| Crystal | Symmetry | Case | Functional | Remark | Result |
|---|---|---|---|---|---|
| aqueous InF2(H2O)-NHIn(OH)2(H2O) + HCl reaction (In–N cleavage, InN cluster model) | - | 3 additional explicit water molecules, 1 M preassociated etchant, incoming ligand binds to the metal first | ωB97M-V/SMD//B3LYP-D4 | this method missed its lab check; includes the metal's uptake of water; the metal may hold too few waters; forms with a further bridge, which can be much lower, were left out | Gibbs energy of the reactant complex relative to the separated reactants (25 °C) -104.0 kJ/mol; Gibbs energy of the first transition state relative to the separated reactants (In-Cl forms, 25 °C) -84.0 kJ/mol; Gibbs energy of the intermediate relative to the separated reactants (with the bond whole and a new group other than water on the metal, 25 °C) -127.6 kJ/mol; Gibbs energy of the second transition state relative to the separated reactants (In-N breaks and H transfer, 25 °C) -51.9 kJ/mol; Gibbs energy of the product complex relative to the separated reactants (25 °C) -126.9 kJ/mol |
| amorphous In-Ga-Zn-O (In:Ga:Zn = 5:1:6) | - | O atom (bonded to 2 In, 1 Ga and 1 Zn; 3.09 Å from the defect) at an O vacancy (charge +2; the missing O was bonded to 3 In and 1 Ga; nearest metals In at 2.4 Å, In at 2.5 Å, Ga at 2.6 Å, In at 2.8 Å and Zn at 3.4 Å) | r2SCAN meta-GGA | not checked against measurements; a learned potential made the glass; without the cell's charged background, about 0.2 eV higher per unit of positive charge; with the core hole its sign may differ | initial-state O 1s binding-energy shift (relative to its element's mean in the defect-free film) 0.17 eV; initial-state O 1s binding-energy shift (relative to the same atom without the defect) 0.00 eV |
| reaction Co(cyclo[C(CHCH3)CHCHCHCH])(EtCp)* → Co(EtCp)* + cyclo[C(CHCH3)CHCHCHCH]* on Co(0001) | - | - | r2SCAN+rVV10//rev-vdW-DF2 | the same calculation in rev-vdW-DF2 missed its lab check; its magnetic state may differ from rev-vdW-DF2's; an adsorbate's ring lies on the surface, and has nearly left its metal | activation barrier from the adsorbed reactant 0.62 eV |
| Si at a subsurface interstitial site of Pd(111) | - | Si in its lowest-energy position at 2.15–4.3 Å depth, 1.7 atoms nm⁻² | r2SCAN+rVV10 on rescaled rev-vdW-DF2 geometries | the same calculation in rev-vdW-DF2 missed its lab check on pure metals; metastable, as a structure with a displaced host atom lies lower | absorption energy (Si taken from solid Si, negative if exothermic) -0.79 eV; energy relative to Si on the surface 0.57 eV |
| reaction NiCl2(g) + SiH(CH3)3(g) → Ni(s) + SiCl(CH3)3(g) + HCl(g) | - | - | optB88-vdW//rev-vdW-DF2 | this method missed its lab check, putting depositions too far uphill | electronic reaction energy -2.33 eV; reaction free energy with each gas at 1 bar (200 °C) -2.12 eV; reaction free energy with each gas at 1 bar (300 °C) -2.08 eV; reaction free energy with each gas at 1 bar (400 °C) -2.03 eV |
| tetragonal rutile tin(IV) oxide | - | N_O, N↑ − N↓ equivalent to 2 μB at q = +1 and 1 μB at q = 0 | HISS | one charge is never the lowest (negative U); such values missed their lab check | vertical emission energy if radiative (electron capture at charge +1) 1.47 eV; vertical photoionization energy (hole release from charge +1) 2.58 eV |
| pre-reactive complex of the abstraction IrH(CO)4 + O → Ir(CO)4 + OH in the gas phase | - | triplet state | PW6B95-D3(BJ)//ωB97X-D3(BJ) | not checked against measurements; strong spin-orbit coupling is left out | enthalpy at 298 K relative to the separated reactants -31.1 kJ/mol |
| O3 on ruthenium(0001) with a Me-amd precoverage of 3.1 per nm² | - | 1.59 nm² cell, Me-amd: N,N'-dimethylacetamidinate | rev-vdW-DF2 | this method missed its lab check on clean surfaces; includes a transfer of charge that depends on the cell, and is probably overstated; an adsorbed state may be short-lived; only a state on top of the layer, and a chemisorbed one may have been missed; it may split as it lands | adsorption energy (negative if bound) -1.70 eV |
| amorphous Ga-Zn oxide (Ga:Zn = 1:1) | - | O atom (bonded to 2 Ga and 1 Zn; 3.18 Å from the defect) at an O vacancy (charge 0; the missing O was bonded to 1 Ga and 2 Zn; nearest metals Ga at 1.4 Å, Zn at 1.5 Å, Zn at 1.8 Å, Ga at 3.3 Å and Ga at 3.4 Å) | HSE06 on r2SCAN geometries | such values missed their lab check; a learned potential made the glass | quadrupole coupling C_Q of ¹⁷O 4.33 MHz |
| silanol-terminated SiO2 (α-cristobalite, (101) face) with 4.9 single ≡Si–OH sites per nm² | - | O atom (in C9H22O4V; bonded to C and V; one of 3 alike) of the adsorbed product of the step O-H* + VO(OiPr)3 → O-V(OH)(OiPr)3*, surface coverage 0.61 nm⁻² | HSE06 ΔSCF on r2SCAN+rVV10 geometries | its lab check passed, but had no case like this; the product may have lower forms | core-level O 1s binding energy (from the vacuum level of the adsorbate-free surface, calibrated to one measured line) 537.27 eV; core-level O 1s binding-energy shift (relative to the substrate's own line) -0.68 eV |
| hydrogen-terminated silicon (110) surface with a single hydrogen atom on every outermost silicon atom | - | ordered monolayer of the alkyne C14H26 (Si-H* + R-C≡CH → Si-CH=CHR*, R = dodecyl), packing density 4.79 molecules/nm², 2 per supercell | optB88-vdW on rev-vdW-DF2 geometries | this kind of calculation missed its lab check; such changes were mostly too negative | change in work function on coating (the step in the vacuum level, with no band bending) -1.04 eV |
| h-BN | P63/mmc | Mg on B's site next to O on N's site, at the measured lattice, charge -1, spin 1/2, about Cs symmetry, nucleus: O with 2 B at 1.40 to 1.41 Å and 1 Mg at 2.01 Å, part of the defect, 3.48 Å from the atom with the most spin | r2SCAN on HSE06 geometries | in a test radical the isotropic part was over 25% off the all-electron value | isotropic ¹⁷O hyperfine coupling a -30.1 MHz; axial ¹⁷O hyperfine coupling b (A∥ = a + 2b) -4.57 MHz |